Computed values

CaYRhGa in Amm2, (010) surface, 4.0 Å film by HSE06 hybrid DFT (remark: doubtful) -> work function φ 2.72 eV
Al4 Cu1 Mo1 in P4/mmm, substitutional Co impurity at the Cu site, 1 in 4 by r2SCAN meta-GGA -> a 3.958 Å, cell parameter along the c axis 6.467 Å, avg. dopant–NN distance (8 neighbors) 2.409 Å, change in average atomic volume -0.741 %